Q: What does r²SCAN+rVV10 give for monoclinic ScTaO₃S (P2/c, No. 13)?
A: The volume is 13.3 Å³ per atom.

Q: What does r2SCAN give for hexagonal K₄FeTe₃ (P-6m2, No. 187)?
A: The volume is 46.8 Å³ per atom.

Task: estimate the r²SCAN+U result for rhombohedral PrCuO₃ (R-3c, No. 167).
Answer: volume 11.3 Å³ per atom

Q: What does r2SCAN give for orthorhombic AlSnF₇ (C222₁, No. 20)?
A: The volume is 12.6 Å³ per atom.

Q: What does r²SCAN+rVV10 give for tetragonal NiGaTe₂ (I-42d, No. 122)?
A: The volume is 25.7 Å³ per atom.

Q: What does r2SCAN give for tetragonal ScSbO₄ (I4₁md, No. 109)?
A: The volume is 11.8 Å³ per atom.

Task: estimate the r²SCAN+rVV10 result for rhombohedral Sc₃InSe₄ (R-3m, No. 166).
Answer: volume 22.5 Å³ per atom

Task: estimate the HSE06 result for rhombohedral NaMn₃AlO₈ (R-3m, No. 166).
Answer: volume 12.2 Å³ per atom

Q: What does r²SCAN+U give for trigonal LaMnSnO₅ (P31m, No. 157)?
A: The volume is 13.0 Å³ per atom.

Q: What does r²SCAN+U give for orthorhombic MnV₄O₅ (Cmc2₁, No. 36)?
A: The volume is 10.2 Å³ per atom.

Task: estimate the r²SCAN+rVV10 result for rhombohedral ScZrS₂ (R-3m, No. 166).
Answer: volume 17.6 Å³ per atom

Task: estimate the r²SCAN+rVV10 result for orthorhombic Hg₃Bi₂P₄ (F222, No. 22).
Answer: volume 26.1 Å³ per atom

Q: What does r2SCAN give for SrIr2As2 (I4/mmm)?
A: The volume is 20.2 Å³ per atom.

Task: estimate the r²SCAN+rVV10 result for triclinic LaVS₄ (P-1, No. 2).
Answer: volume 20.2 Å³ per atom

Task: estimate the r²SCAN+rVV10 result for triclinic NaBi₂SbO₆ (P-1, No. 2) (spin polarization neglected).
Answer: volume 14.3 Å³ per atom

Q: What does r2SCAN give for hexagonal HfTiCrMn₃ (P6₃mc, No. 186)?
A: The volume is 14.8 Å³ per atom.

Q: What does HSE06 give for orthorhombic Pd₃TiO₅ (Cmmm, No. 65)?
A: The volume is 11.9 Å³ per atom.

Task: estimate the r²SCAN+rVV10 result for monoclinic BeB₁₀CAs₂ (Cm, No. 8).
Answer: volume 9.2 Å³ per atom

Task: estimate the r²SCANh result for SrGa2O3S (P-31c).
Answer: volume 16.2 Å³ per atom

Q: What does r2SCAN give for rhombohedral LaGdO₂ (R-3m, No. 166)?
A: The volume is 15.9 Å³ per atom.

Task: estimate the r2SCAN result for tetragonal LaMn₂GeSi (I4mm, No. 107).
Answer: volume 19.1 Å³ per atom

Q: What does r²SCAN+rVV10 give for tetragonal ordered CdTe₀.₅Se₀.₅ (P-4m2, No. 115)?
A: The volume is 31.4 Å³ per atom.

Q: What does r2SCAN give for ScIn(BO3)2 (R-3)?
A: The volume is 10.2 Å³ per atom.

Q: What does r²SCAN+rVV10 give for orthorhombic LiY₂TaS₆ (Pnma, No. 62) (spin polarization neglected)?
A: The volume is 21.4 Å³ per atom.